Q: What does WC give for orthorhombic ordered Ge₀.₃₇₅Si₀.₆₂₅ (Amm2, #38) (+2% biaxial strain in the (100) plane)?
A: The elastic strain energy is 9.636 meV atom⁻¹ and the mean biaxial stress (tension positive) is 3.598 GPa.

Task: estimate the AM05 result for Cs2Zn3N2S (P6/mmm).
Answer: hole effective mass (harmonic mean over directions) 0.693 m_0

Q: What does DFT-PBE give for LuNbO4 (Cmmm) (at 1.5 GPa)?
A: The hole effective mass (harmonic mean over directions) is 3.436 m_0.

Task: estimate the WC result for tetragonal Ir₂ZnB₂ (I4/mmm, #139) (-1.2% biaxial strain in the (001) plane) (remark: doubtful).
Answer: mean biaxial stress (tension positive) -4.295 GPa